Calculated properties

## gaseous Ti(C8H14NO2)2(NEt2)2 (C8H14NO2 has SMILES COCCN=C(C)C=C(C)[O-]), from the crystalline phase in P21/c with Z_prim = 4, hypothetical structure borrowing the Zr analogue's packing
r²SCAN on an unrelaxed geometry taken from a crystal results
energy of S = 1 above S = 0: 153 kJ/mol